Computed values

RbCuCrTe2S (space group P21/m) was studied in r2SCAN+rVV10, where its plasma energy ħω_p equals 2.37 eV, its RMS Fermi velocity equals 4.08 ×10⁵ m/s, its ρλ equals 38.4 ×10⁻¹⁶ Ω m², its smallest principal plasma frequency equals 0.32 eV, its maximum plasma energy ħω_p equals 3.51 eV and its resistivity scaling figure of merit ρλ for the best axis equals 19.5 ×10⁻¹⁶ Ω m².